DFT results

## TaZn$_{2}$ (space group P6$_{3}$/mmc), DFT-r2SCAN optimised crystal structure
r2SCAN + SOC results
ballistic conductance per area (across the (0001) plane): 0.304 ×10¹⁵ S/m²
ballistic conductance per area (across the (10-10) plane): 0.243 ×10¹⁵ S/m²
ballistic conductance per area (across the (11-20) plane): 0.239 ×10¹⁵ S/m²
ballistic conductance per area (across the (10-11) plane): 0.262 ×10¹⁵ S/m²

## YRh$_{2}$B$_{2}$C (space group I4/mmm), DFT-r2SCAN optimised crystal structure
r2SCAN + SOC results
ballistic conductance per area (across the (001) plane): 0.503 ×10¹⁵ S/m²
ballistic conductance per area (across the (100) plane): 0.549 ×10¹⁵ S/m²
ballistic conductance per area (across the (110) plane): 0.573 ×10¹⁵ S/m²
ballistic conductance per area (across the (101) plane): 0.539 ×10¹⁵ S/m²
ballistic conductance per area (across the (111) plane): 0.563 ×10¹⁵ S/m²

## TiNiAs (space group Pnma), r2SCAN structure, axes b < a < c
LAK results
ballistic conductance per area (across the (111) plane): 0.333 ×10¹⁵ S/m²

## YPt$_{2}$Sn (space group P6$_{3}$/mmc), DFT-r2SCAN optimised crystal structure
HSE06 hybrid DFT results
ballistic conductance per area (across the (0001) plane): 0.327 ×10¹⁵ S/m²
ballistic conductance per area (across the (10-10) plane): 0.579 ×10¹⁵ S/m²
ballistic conductance per area (across the (11-20) plane): 0.561 ×10¹⁵ S/m²
ballistic conductance per area (across the (10-11) plane): 0.550 ×10¹⁵ S/m²

## TaH2 (space group Fm-3m), r2SCAN structure
HSE06 hybrid DFT results
ballistic conductance per area (across the (001) plane): 1.03 ×10¹⁵ S/m²
ballistic conductance per area (across the (110) plane): 0.993 ×10¹⁵ S/m²
ballistic conductance per area (across the (111) plane): 0.999 ×10¹⁵ S/m²

## NbPS (space group Immm), r2SCAN structure, axes a < b < c
DFT (PBEsol) results
ballistic conductance per area (across the (001) plane): 0.230 ×10¹⁵ S/m²
ballistic conductance per area (across the (100) plane): 0.377 ×10¹⁵ S/m²
ballistic conductance per area (across the (010) plane): 0.414 ×10¹⁵ S/m²
ballistic conductance per area (across the (110) plane): 0.423 ×10¹⁵ S/m²
ballistic conductance per area (across the (101) plane): 0.371 ×10¹⁵ S/m²
ballistic conductance per area (across the (011) plane): 0.407 ×10¹⁵ S/m²

## Ca$_{3}$Rh$_{8}$B$_{6}$ (space group Fmmm), structure optimized with r2SCAN, axes chosen so that c > b > a
r2SCAN + SOC results
ballistic conductance per area (across the (001) plane): 0.340 ×10¹⁵ S/m²
ballistic conductance per area (across the (100) plane): 0.360 ×10¹⁵ S/m²
ballistic conductance per area (across the (010) plane): 0.296 ×10¹⁵ S/m²
ballistic conductance per area (across the (110) plane): 0.346 ×10¹⁵ S/m²
ballistic conductance per area (across the (101) plane): 0.367 ×10¹⁵ S/m²
ballistic conductance per area (across the (011) plane): 0.332 ×10¹⁵ S/m²

## CrB$_{4}$ (space group Immm), structure optimized with r2SCAN, axes chosen so that c > b > a
DFT (PBEsol) results
remark: the lattice has imaginary phonons at 295 K in one or more functionals
ballistic conductance per area (across the (001) plane): 0.233 ×10¹⁵ S/m²
ballistic conductance per area (across the (100) plane): 0.123 ×10¹⁵ S/m²
ballistic conductance per area (across the (010) plane): 0.289 ×10¹⁵ S/m²
ballistic conductance per area (across the (110) plane): 0.185 ×10¹⁵ S/m²
ballistic conductance per area (across the (101) plane): 0.161 ×10¹⁵ S/m²
ballistic conductance per area (across the (011) plane): 0.261 ×10¹⁵ S/m²

## NiB (space group Cmcm)
r2SCAN + SOC results
remark: not checked against measurements
ballistic conductance per area (across the (001) plane): 0.826 ×10¹⁵ S/m²
ballistic conductance per area (across the (100) plane): 0.578 ×10¹⁵ S/m²
ballistic conductance per area (across the (010) plane): 0.701 ×10¹⁵ S/m²
ballistic conductance per area (across the (110) plane): 0.598 ×10¹⁵ S/m²
ballistic conductance per area (across the (101) plane): 0.667 ×10¹⁵ S/m²
ballistic conductance per area (across the (011) plane): 0.780 ×10¹⁵ S/m²

## Mg$_{2}$Ru$_{5}$B$_{4}$ (space group Pbam), structure optimized with r2SCAN, axes chosen so that b > a > c
DFT (PBEsol) results
ballistic conductance per area (across the (111) plane): 0.532 ×10¹⁵ S/m²

## pyrite-type OsO$_{2}$, DFT-r2SCAN optimised crystal structure
HSE06 hybrid DFT results
ballistic conductance per area (across the (001) plane): 0.454 ×10¹⁵ S/m²
ballistic conductance per area (across the (110) plane): 0.455 ×10¹⁵ S/m²
ballistic conductance per area (across the (111) plane): 0.454 ×10¹⁵ S/m²

## beta-NbPd$_{3}$, structure optimized with r2SCAN, axes chosen so that b > a > c
r2SCAN meta-GGA results
ballistic conductance per area (across the (001) plane): 0.263 ×10¹⁵ S/m²
ballistic conductance per area (across the (100) plane): 0.598 ×10¹⁵ S/m²
ballistic conductance per area (across the (010) plane): 0.203 ×10¹⁵ S/m²
ballistic conductance per area (across the (110) plane): 0.558 ×10¹⁵ S/m²
ballistic conductance per area (across the (101) plane): 0.440 ×10¹⁵ S/m²
ballistic conductance per area (across the (011) plane): 0.262 ×10¹⁵ S/m²